Relaxed structures from a DFT study of these cases:
- the reaction Al(HCOO)* + F* + HCOOH(g) → Al(HCOO)2* + HF(g) at a top Al atom (originally bonded to 5 F) on α-AlF3(11-20)
- the reaction Al(HCOO)2* + F* → Al vacancy + AlF(HCOO)2(g) at a top Al atom (originally bonded to 5 F) on α-AlF3(11-20)
- the reaction Al* + 3 F* → Al vacancy + AlF3(g) at a top Al atom (originally bonded to 5 F) on α-AlF3(11-20)
- the reaction Al* + 3 F* + 2 HCOOH(g) → Al vacancy + AlF(HCOO)2(g) + 2 HF(g) at a top Al atom (originally bonded to 5 F) on α-AlF3(11-20)
- the vacancy left by removing a top Al atom (originally bonded to 5 F) and 3 F on α-AlF3(11-20)
- the etch reaction AlF3(s) + 2 HCOOH(g) → AlF(HCOO)2(g) + 2 HF(g) of bulk AlF3 (R-3c)
- a top Al atom (originally bonded to 5 F) carrying 1 HCOO (the surface has 1 F fewer) on α-AlF3(11-20)
- a top Al atom (originally bonded to 5 F) carrying 2 HCOO (the surface has 2 F fewer) on α-AlF3(11-20)

They can include metastable forms and reference structures, such as a clean host or a free molecule. Learned potentials proposed many of the starting structures, and made any amorphous part.

A slab (Al32C2F94H2O4), relaxed in r2SCAN+rVV10 with the first 20 atoms held:
134
Lattice="11.8504 0 0 4.3882 11.694 0 0 0 30" pbc="T T F"
F 0.965 1.328 6.005
F 8.915 1.521 6.021
F 5.028 4.251 6.005
F 12.96 4.435 6.013
F 9.062 7.156 6.022
F 5.164 7.356 6.008
F 13.143 10.1 6.006
F 9.213 10.267 6
F 6.961 2.878 6.901
F 11.018 5.801 6.902
F 15.077 8.724 6.902
F 7.287 11.648 6.902
Al 1.901 1.391 7.354
Al 7.961 1.445 7.357
Al 5.964 4.315 7.354
Al 12.016 4.366 7.356
Al 10.017 7.234 7.358
Al 4.225 7.288 7.354
Al 8.283 10.21 7.353
Al 14.081 10.161 7.354
F 12.883 2.877 7.974
F 5.094 5.802 7.973
F 9.155 8.725 7.972
F 13.211 11.648 7.972
F 6.496 0.764 8.134
F 3.368 2.064 8.12
F 10.551 3.683 8.134
F 7.428 4.995 8.133
F 2.759 6.617 8.121
F 11.483 7.916 8.133
F 6.826 9.536 8.15
F 15.538 10.834 8.153
F 5.379 3.414 8.743
F 12.598 5.266 8.747
F 1.312 0.5 8.757
F 8.538 2.329 8.769
F 9.439 6.35 8.768
F 4.812 8.179 8.758
F 13.494 9.275 8.76
F 8.873 11.098 8.757
F 10.851 1.411 9.249
F 3.064 4.341 9.19
F 7.123 7.265 9.247
F 11.184 10.188 9.237
Al 3.947 2.855 9.647
Al 14.031 5.827 9.648
Al 9.963 2.901 9.672
Al 8.013 5.777 9.671
Al 6.228 8.746 9.685
Al 12.073 8.699 9.665
Al 16.136 11.625 9.686
Al 10.293 11.676 9.664
F 4.927 1.417 10.116
F 8.989 4.339 10.131
F 13.049 7.263 10.118
F 5.258 10.186 10.139
F 7.305 0.587 10.596
F 2.551 2.237 10.575
F 11.371 3.524 10.572
F 6.608 5.152 10.573
F 3.575 6.445 10.578
F 10.667 8.092 10.586
F 7.635 9.371 10.603
F 14.733 11.001 10.612
F 4.567 3.713 11.101
F 13.413 4.966 11.102
F 0.542 0.773 11.163
F 9.342 2.055 11.164
F 8.631 6.624 11.161
F 5.586 7.906 11.163
F 12.688 9.533 11.161
F 9.678 10.84 11.16
F 6.972 2.866 11.565
F 11.003 5.811 11.555
F 15.062 8.716 11.632
F 7.306 11.659 11.623
Al 5.97 4.29 12.035
Al 12.008 4.389 12.032
Al 1.957 1.422 12.081
Al 7.922 1.435 12.068
Al 10.054 7.243 12.058
Al 4.172 7.259 12.085
Al 14.088 10.15 12.081
Al 8.276 10.222 12.073
F 12.879 2.894 12.5
F 5.098 5.786 12.501
F 9.175 8.736 12.509
F 13.191 11.637 12.515
F 6.512 0.879 13.038
F 3.355 1.986 13.011
F 10.584 3.81 12.966
F 7.393 4.871 12.971
F 2.773 6.696 13.015
F 11.474 7.797 13.01
F 6.867 9.644 13.006
F 15.49 10.731 13.023
F 5.403 3.425 13.474
F 12.573 5.256 13.472
F 1.344 0.604 13.588
F 8.514 2.229 13.597
F 9.469 6.451 13.589
F 4.79 8.073 13.593
F 13.504 9.364 13.625
F 8.852 11.006 13.619
F 3.062 4.341 13.664
F 10.849 1.42 13.756
F 7.134 7.263 13.751
F 11.183 10.186 13.902
Al 9.979 2.91 14.34
Al 8.006 5.776 14.341
Al 5.881 0.015 14.434
Al 6.235 8.737 14.37
Al 12.077 8.65 14.424
Al 16.142 11.642 14.375
Al 3.93 2.955 14.462
Al 2.194 5.726 14.463
F 8.99 4.342 14.814
F 5.259 10.186 14.824
F 4.821 1.441 14.919
F 13.152 7.24 14.921
O 2.425 2.561 15.477
O 3.699 6.12 15.479
F 10.864 2.95 15.736
F 7.128 5.749 15.741
F 10.97 0.002 15.822
F 6.728 0.076 15.844
O 4.569 4.067 15.809
O 13.409 4.614 15.81
F 11.164 8.527 15.788
F 7.053 8.711 15.799
C 1.666 3.387 16.067
C 4.461 5.294 16.065
H 12.899 2.997 16.876
H 5.084 5.685 16.87

A slab (Al32C2F94H2O4), relaxed in r2SCAN+rVV10 with the first 20 atoms held:
134
Lattice="11.8504 0 0 4.3882 11.694 0 0 0 30" pbc="T T F"
F 0.965 1.328 6.005
F 8.915 1.521 6.021
F 5.028 4.251 6.005
F 12.96 4.435 6.013
F 9.062 7.156 6.022
F 5.164 7.356 6.008
F 13.143 10.1 6.006
F 9.213 10.267 6
F 6.961 2.878 6.901
F 11.018 5.801 6.902
F 15.077 8.724 6.902
F 7.287 11.648 6.902
Al 1.901 1.391 7.354
Al 7.961 1.445 7.357
Al 5.964 4.315 7.354
Al 12.016 4.366 7.356
Al 10.017 7.234 7.358
Al 4.225 7.288 7.354
Al 8.283 10.21 7.353
Al 14.081 10.161 7.354
F 12.884 2.877 7.974
F 5.096 5.8 7.974
F 9.155 8.725 7.972
F 13.214 11.649 7.972
F 3.369 2.065 8.128
F 10.553 3.691 8.138
F 7.433 4.99 8.129
F 2.758 6.608 8.108
F 11.477 7.913 8.146
F 6.821 9.537 8.127
F 15.544 10.843 8.126
F 6.505 0.768 8.166
F 12.609 5.26 8.748
F 4.816 8.188 8.739
F 1.314 0.504 8.761
F 8.545 2.332 8.767
F 5.384 3.42 8.759
F 9.452 6.346 8.77
F 13.484 9.278 8.761
F 8.87 11.104 8.754
F 10.855 1.421 9.238
F 3.077 4.336 9.213
F 7.141 7.264 9.213
F 11.17 10.181 9.26
Al 2.192 5.833 9.645
Al 3.954 2.851 9.658
Al 9.969 2.907 9.675
Al 8.021 5.781 9.663
Al 6.239 8.748 9.659
Al 12.066 8.694 9.678
Al 16.126 11.62 9.66
Al 10.277 11.663 9.695
F 4.919 1.415 10.135
F 8.992 4.341 10.132
F 13.055 7.262 10.118
F 5.252 10.188 10.119
F 3.6 6.447 10.544
F 7.286 0.584 10.632
F 2.544 2.226 10.572
F 11.376 3.536 10.584
F 6.617 5.142 10.565
F 10.679 8.079 10.625
F 7.637 9.367 10.578
F 14.71 11.015 10.571
F 13.427 4.972 11.107
F 5.613 7.876 11.093
F 0.495 0.773 11.155
F 9.336 2.063 11.163
F 4.577 3.685 11.159
F 8.635 6.615 11.162
F 12.68 9.538 11.167
F 9.623 10.832 11.175
F 15.052 8.727 11.538
F 6.95 2.857 11.622
F 11.027 5.823 11.606
F 7.251 11.637 11.626
Al 1.906 1.389 12.043
Al 5.996 4.325 12.043
Al 12.033 4.404 12.047
Al 4.204 7.304 12.043
Al 14.106 10.152 12.045
Al 7.938 1.434 12.091
Al 10.033 7.235 12.099
Al 8.204 10.175 12.105
F 12.906 2.897 12.495
F 5.113 5.805 12.481
F 9.155 8.718 12.527
F 13.216 11.639 12.514
F 2.76 6.699 12.905
F 3.337 1.969 12.97
F 10.612 3.825 12.968
F 7.431 4.857 12.969
F 6.806 9.571 12.979
F 15.526 10.725 12.966
F 6.541 0.873 13.08
F 11.446 7.776 13.086
F 4.802 8.204 13.438
F 12.661 5.217 13.514
F 1.339 0.651 13.61
F 8.554 2.239 13.611
F 5.45 3.512 13.6
F 9.424 6.428 13.619
F 13.53 9.374 13.596
F 8.829 11.027 13.592
F 10.861 1.414 13.713
F 3.17 4.361 13.747
F 7.074 7.181 13.924
F 11.176 10.163 13.866
Al 3.973 2.867 14.313
Al 10.047 2.907 14.343
Al 7.976 5.715 14.404
Al 2.295 5.83 14.423
Al 12.117 8.687 14.428
Al 10.261 11.636 14.42
Al 16.123 11.618 14.352
Al 6.226 8.712 14.541
F 4.85 1.442 14.875
F 9.055 4.316 14.861
F 13.198 7.278 14.899
F 5.274 10.253 14.869
O 3.861 6.384 15.192
F 7.595 9.18 15.397
F 11.075 2.98 15.646
F 7.036 5.468 15.749
F 15.201 11.657 15.725
O 2.965 2.891 15.798
F 6.665 0.026 15.857
O 13.615 4.799 15.885
F 11.379 8.677 15.896
O 5.321 7.883 15.956
C 4.382 7.083 16.11
C 2.059 3.656 16.277
H 1.504 3.252 17.127
H 3.991 6.971 17.13
